{"formula": "fluorite CaF2", "xc": "r2SCAN", "electron effective mass m* [m_0]": 0.56}